{"compound": "Hf3Nb3CoSb2", "space_group": "#189", "method": "HSE06", "theoretical energy gap [eV]": 0.00}
{"compound": "KTaO3", "space_group": "Cmmm", "system": "neutral O vacancy (site 3 of 3), 30-atom cell, from the pure elements", "method": "WC", "remark": "doubtful: it includes the strain energy of another functional's geometry", "E_form [eV]": 6.39}
{"compound": "Ti6ZnAs2", "space_group": "P-62m", "method": "PBEsol", "mean atomic volume [Å³ per atom]": 15.6}
{"compound": "Zn3SbI3", "space_group": "#6", "system": "Ge_Sb center, 1 out of 4", "method": "r2SCAN", "theoretical largest gap near EF [eV]": 1.077, "theoretical energy gap between occupied and unoccupied states [eV]": 0.000}
{"compound": "(100) ordered CdS0.2Te0.8 surface", "space_group": "#119", "system": "6.8-Å-thick slab", "method": "MACE-MPA-0 (machine-learned potential)", "specific surface energy [J/m^2]": 0.20}
{"compound": "CaInVF6", "space_group": "#149", "system": "Va_F (q = 0) center, 27-atom host supercell", "method": "CAM-B3LYP", "remark": "doubtful", "theoretical largest gap near EF [eV]": 3.872}
{"compound": "Sc4C3", "space_group": "I-43d", "system": "Ta substituting for Sc, 1 in 16", "method": "r2SCAN", "remark": "doubtful", "substitutional energy [eV]": 1.24}
{"compound": "Mo5WIr4Ni2", "space_group": "#8", "method": "MACE-MPA-0 (machine-learned potential)", "transverse elastic wave velocity in the polycrystal [km s⁻¹]": 2.521, "ΘD (elastic) [K]": 347.5}
{"compound": "La2IrRu2Ni", "space_group": "#12", "method": "PBEsol", "heat of formation [eV/atom]": -0.34}
{"compound": "MnCo4Al5", "space_group": "#123", "method": "r2SCAN", "remark": "doubtful", "unit-cell edge length a [Å]": 2.850, "c [Å]": 14.44, "ρ [g cm⁻³]": 6.026, "average nearest-neighbor distance [Å]": 2.461, "minimum distance between any two atoms [Å]": 2.435}
{"compound": "Sr3Rh8B6", "space_group": "Fmmm", "system": "neutral Rh vacancy (site 3 of 3), 34-atom cell", "method": "HSE12s", "DOS within ~0.4 eV of EF [states/eV per atom]": 0.217}
{"compound": "TmBi2O4Cl", "space_group": "P4/mmm", "system": "neutral Bi vacancy, 32-atom cell, from the pure elements", "method": "HSE06", "remark": "doubtful: it includes the strain energy of another functional's geometry", "E_form [eV]": 7.96}
{"compound": "Sr2Cu", "space_group": "I4/mmm", "method": "PET-OMAD-S (machine-learned potential)", "heat of formation [eV/atom]": 0.05}
{"compound": "Ga4AlIn3As6Sb2", "space_group": "Cm", "method": "r2SCAN", "mean atomic volume [Å³ per atom]": 26.4}
{"compound": "Hf2TiS5Se", "space_group": "Cm", "system": "sheet, 3 layers", "method": "LDA", "CBM depth below vacuum [eV]": 5.79}
{"compound": "ScCuGa2", "space_group": "Cmcm", "system": "(010) surface, 9.6 Å film", "method": "PBEsol", "specific surface energy [J/m^2]": 1.31}
{"compound": "(11-20) CdZn2S2Te surface", "space_group": "#156", "system": "6.1-Å-thick slab", "method": "PBEsol", "specific surface energy [J/m^2]": 0.37}
{"compound": "Hf6In5Sb", "space_group": "#65", "system": "Tl_In center (site 2 of 3), 1 out of 15", "method": "TASK", "DOS within ~0.4 eV of EF [states/eV per atom]": 0.461}
{"compound": "SrLa2P", "space_group": "#160", "method": "PBEsol", "theoretical energy gap [eV]": 0.00}
{"compound": "Hf2TaSnS8", "space_group": "#156", "system": "Sb_Hf center (site 2 of 2), 1 out of 8", "method": "r2SCAN+D3(BJ)", "substitutional energy [eV]": 5.25}
{"compound": "(11-20) MgZn2O3 surface", "space_group": "#164", "system": "7.5-Å-thick slab", "method": "OFR2", "E_vac − E_VBM [eV]": 4.75}
{"compound": "Ba2SrInO", "space_group": "P4/mmm", "system": "Zr substituting for Ba, 1 in 12", "method": "r2SCAN+SOC", "DOS within ~0.4 eV of EF [states/eV per atom]": 0.547}
{"compound": "Y2ScGa9", "space_group": "#123", "system": "Tb_Y center, 1 out of 4", "method": "r2SCAN", "substitutional energy [eV]": -0.02}
{"compound": "B4AlP3As2", "space_group": "#44", "method": "PET-MAD-S 1.6 (machine-learned potential)", "heat of formation [eV/atom]": -0.27}